Computed values

According to r²SCAN, La2PbO4 (#227) has a ΔEf of -2.9 eV per atom.

At the GGA-PBEsol level, Ga3AlNiCe (#63) shows a computed E_gap of 0.0 eV.

According to DD-RSH-CAM, chalcopyrite CuBSe2 (under an applied pressure of 6 GPa) has a computed E_gap of 2.4 eV.

According to r²SCAN, Ni3Cu3Ga2 (Pmmm) has a volume of 12 A^3/atom.

At the GGA-PBEsol level, AlPtCoZr (#216) shows a reflectance at 589 nm of 49.83 %, a refractive index at 589 nm of 3.652, an optical extinction coefficient at a wavelength of 589 nm of 2.734, a refractive index at 193 nm of 1.821 and an optical extinction coefficient at a wavelength of 193 nm of 2.206.

According to r²SCAN, SnZr3 (#82) has a crystallographic density Dx of 6.922 g/cc, an average nearest-neighbor distance of 2.934 Å, a cell length a of 11.42 Å, a cell length c of 5.778 Å and an average Sn-site bond length (9 nearest neighbors) of 2.997 Å.

At the r²SCAN level, Co7Ru5 (#156) shows a magnetization M of 1.0 μ_B/atom.

At the r²SCAN level, CrB (#63) shows a density of states N(E) averaged over approximately EF ± 0.2 eV of 0.604 states/eV per atom and an average vF of 3.608 10⁵ m/s.

According to EAM (force field), Ni3Pd3Co4 (#156) has a polycrystalline shear modulus in the Voigt-Reuss-Hill approximation of 55.77 GPa, a Young's modulus (Voigt–Reuss–Hill average) of 149.9 GPa, a single-crystal elastic constant C11 of 246.8 GPa, a single-crystal elastic constant C12 of 140.6 GPa, a single-crystal elastic constant C13 of 102.4 GPa and a single-crystal elastic constant C33 of 259.3 GPa.

At the GW (G0W0@HSE06) level, C10H10F4N2Pt (#12) shows a computed E_gap of 3.4 eV.

According to HSE06, Zn2CaCs2S4 (#12) has a volume of 27 A^3/atom.

At the r²SCAN level, Fe2Si8As3P5 (#1) (P1-ordered, unlike-pair fraction 58%) shows a volume of 17 A^3/atom.

According to GGA-PBEsol, ZnLiNaS2 (#119) (remark: doubtful: the cell is unstable against strain in DFT) has a single-crystal elastic constant C11 of 91.32 GPa, a single-crystal elastic constant C12 of 9.12 GPa, a single-crystal elastic constant C13 of 12.94 GPa, a single-crystal elastic constant C33 of 68.84 GPa and a single-crystal elastic constant C44 of -12.20 GPa.

According to r²SCAN+D3(BJ), C12H12S4 (#14) has a cell length a of 6.280 Å, a b of 14.01 Å, a cell length c of 12.79 Å, a crystallographic density Dx of 1.684 g/cc, an average nearest-neighbor distance of 1.238 Å and a conventional-cell β of 94.28 deg.

At the PET-OMat-S+D3(BJ) (machine-learned potential) level, In3Sc4N7 (#139) (I4/mmm-ordered, unlike-pair fraction 38%) shows a volume of 12 A^3/atom.

At the rVV10 level, C14H12N2S4 (#2) (under an applied pressure of 2 GPa) shows a computed E_gap of 0.7 eV.

According to GFN1-xTB (tight binding), Ga2PAs (Cm) (+1% biaxial strain in the (010) plane) has a volume of 23 A^3/atom.

According to GGA-PBEsol, Cs2UO2Cl4 (C2/m) (+3% biaxial strain in the (010) plane) has a computed minimum direct band gap of 2.421 eV.

According to r²SCAN+rVV10, NiO2 (Fm-3m) has a density of states N(E) averaged over approximately EF ± 0.2 eV of 0.758 states/eV per atom, an average vF of 2.671 10⁵ m/s and a total energy with respect to the P-3m1 structure of 546.1 meV atom⁻¹.

According to SevenNet-0 (machine-learned potential), Y2TaP3O (Immm) has an incompressibility of 107 GPa.

According to PBEsol+DMFT, Pb2ZnFeO6 (#146) (+1.5% uniaxial deformation along [0001]) has a computed E_gap of 0.0 eV.

At the LDA level, Pd2SeS3 (P21) (-2.4% biaxial strain in the (001) plane) shows a computed minimum direct band gap of 0.924 eV.

At the LDA level, AlIn3P2Sb2 (#38) shows a computed E_gap of 0.0 eV.

At the GGA-PBEsol level, LaIn2BiSe4 (P2/m) (+1.2% biaxial strain in the (010) plane) shows a strain energy of 1.791 meV atom⁻¹ and an average of the two in-plane principal stresses (tension taken as positive) of 0.853 GPa.